Calculated properties

| crystal | case | method | remark | result |
|---|---|---|---|---|
| InAs1−xPx (x = 0.8125)/InxAl1−xAs (x = 0.625) interface on a (001) InP substrate | - | HSE06+SOC | - | CBM of In0.625Al0.375As relative to InAs0.1875P0.8125 0.143 eV; VBM of InAs0.1875P0.8125 relative to In0.625Al0.375As -0.161 eV; calculated bandgap of InAs0.1875P0.8125 1.166 eV; calculated bandgap of In0.625Al0.375As 1.149 eV |
| Co(0001) on SrMoO4(001) (scheelite structure) | - | r²SCAN+rVV10 | this method failed a lab check: a work of adhesion's change between two substrates | work of separation 0.88 J m-2; work of adhesion (capped at twice the metal surface energy) 0.88 J m-2; Young–Dupré contact angle 131 degrees |
| tetragonal CdZnTe2(100) [zincblende (110)] on a cubic GaSb(110) substrate | - | r²SCAN+rVV10 with HSE06 band edges | not checked against measurements | VBM of CdZnTe2 relative to GaSb -0.74 eV; CBM of CdZnTe2 relative to GaSb 0.18 eV |
| ZrO2–Sn3La interface | - | DFT (r2SCAN) | a learned potential made the glass; this method failed a lab check: effective work function on HfO₂ | Φ_m,eff 3.704 eV |
| Rh(111) on CdF2(110) (fluorite structure) | - | r²SCAN+rVV10 | - | film–substrate separation 2.26 angstrom |
| rhombohedral GaF3(0001) deposited on trigonal HfS2(0001) | - | r²SCAN+rVV10 | - | work of separation 0.09 J m-2; shortest nearest-neighbor distance across the interface 2.94 angstrom; interface dipole (ID) 0.02 eV |
| tetragonal LaOCl(001) deposited on hexagonal Co(10-10) | - | r²SCAN+rVV10 | this method missed its lab check | bulk static ε_zz of the film material (z along the film normal) 10.5; bulk electronic dielectric constant of the film material normal to the interface 3.95 |
| interface between MgAu and 3C-SiC(110) | - | r²SCAN with HSE06 band edges | this method failed its lab check | n-type Schottky barrier height 0.99 eV; p-type Schottky barrier height 1.23 eV |
| HfSiO4–crystalline Mo3Ta interface | - | DFT (r2SCAN) | a learned potential made the glass | workfunction of the detached gate metal 4.493 eV; rigid work of separation 2.005 J m-2 |
| NbAu2 on GaN(000-1) | - | DFT (r2SCAN) | - | interfacial energy γ 1.47 J m-2 |
| fluorite-type PrH2(111)/orthorhombic TaVO5(010) interface | - | r²SCAN+rVV10 with HSE06 band edges | this method failed a lab check: a barrier's change between two metals on one substrate; 4f levels left out | n-type Schottky barrier height 0.00 eV; p-type Schottky barrier height 3.50 eV |
| Sb substituting for Si at the TiN(001)/Si(001) interface | incorporated dose: 1.35x10^14 at/cm2 | hybrid DFT (HSE06) | a nearly equal site gives another shift; the reference site may not be converged; a lone dopant may differ; an idealized interface; the same calculation in r2SCAN failed its lab check | E(impurity at interface) − E(impurity in bulk Si) -1.31 eV |
| Ir(110)/PtS2 monolayer junction | - | r²SCAN+rVV10 with HSE06 band edges | this method failed a lab check: a barrier's change between two contacts, against spectra | n-type Schottky barrier height 1.252 eV; p-type Schottky barrier height 1.398 eV |
| interface between WIr3 and SiGe(110) | - | DFT (r2SCAN) | - | interfacial energy γ 0.80 J m-2 |
| perovskite YScO3(110) deposited on hexagonal Ru(10-11) | - | r²SCAN+rVV10 | this method missed its lab check | bulk static ε_zz of the film material (z along the film normal) 24.8; bulk electronic dielectric constant of the film material normal to the interface 4.36 |
| substitutional C on the Si site at the type-A CoSi2/Si(111) interface | incorporated dose: 1.95x10^14 at/cm2 | hybrid DFT (HSE06) | another sort of site lies lower; a lone dopant may differ; an idealized interface; the same calculation in r2SCAN failed its lab check | change in electron barrier height upon doping 0.00 eV |